DFT results

Task: estimate the DFT-PBE result for PbSi3 (space group C2/m).
Answer: computed E_g 0.00 eV

Task: estimate the DFT-PBE result for Lu2TaNbO8 (space group Immm) (+2.4% uniaxial deformation along [001]).
Answer: computed E_g 2.31 eV

Task: estimate the HSE06@PBE result for K2ClBr (space group R-3m) (under biaxial strain of +1.6% in the (0001) plane).
Answer: computed E_g 5.58 eV

Q: What does DFT-PBEsol give for rubidium hexafluoroantimonate (space group R-3) (using the CsSbF6 cell parameters)?
A: The computed E_g is 4.92 eV.

Task: estimate the DFT (r2SCAN) result for HfWN2 (space group P-6) (+2.25% biaxial (0001) strain at constant perpendicular cell length).
Answer: computed E_g 0.00 eV

Task: estimate the rVV10 result for carbon (space group R-3m) (-1% uniaxial deformation along [11-20]).
Answer: computed E_g 0.00 eV
In the lab, unstrained C (diamond, Fd-3m) shows a band gap of 5.5 eV (298 K).

Task: estimate the revPBE result for WTa (space group P2_1/m).
Answer: computed E_g 0.00 eV

Task: estimate the DFT-PBEsol result for MoRh (space group R-3m) (under biaxial strain of +1% in the (0001) plane).
Answer: computed E_g 0.00 eV
When unstrained MoRh (phase not stated) is measured, the band gap is 0 eV (a metal, no gap).

Q: What does LDA (VWN) give for Co3PtSi4 (space group R3)?
A: The computed E_g is 0.00 eV.

Q: What does HSE06@PBE give for yttrium tantalate (space group P-4m2)?
A: The computed E_g is 4.40 eV.
In the lab, YTaO4 (phase not stated) shows an optical gap of 5.0 eV (luminescence excitation spectrum).

Q: What does r2SCAN+rVV10 give for Li4ClI3 (space group P3m1)?
A: The computed E_g is 4.91 eV.

Task: estimate the PBE0@PBE result for sodium yttrium bromide (space group Fm-3m).
Answer: computed E_g 4.94 eV

Task: estimate the hybrid DFT (HSE06) result for a free-standing 2D crystal of GeSb2Se4 (remark: doubtful: the step to a band edge, which was taken from another method's bands, may not hold here).
Answer: computed E_g 0.46 eV

Q: What does HSE06@PBE give for HfSnS4 (space group P-3m1) (-1% uniaxial deformation along [11-20])?
A: The computed E_g is 1.81 eV.

Task: estimate the HSE06@PBE result for Mg7PbSe6Te2 (space group Amm2).
Answer: computed E_g 2.38 eV

Q: What does revPBE give for CrMo7N8 (space group P3m1)?
A: The computed E_g is 0.00 eV.